Calculated properties

r²SCAN predicts that H migration by the interstitial mechanism in W2C [P-31m] (at the highest saddle for diffusion in three dimensions, H next to 4 W and 3 C) has a shortest H-W distance of 1.76 Å, a shortest H-C distance of 2.09 Å, a distance of H from the nearest ideal W site of 1.71 Å and a length of H's hop of 2.71 Å.